According to hybrid DFT (HSE06), Si incorporated on the Al sublattice (site 2 of 3) in La2PtPd3Al4 [P-4m2] (site fraction 1/16) has a D(E) averaged from about 0.4 eV below to about 0.4 eV above EF of 0.572 states/eV per atom.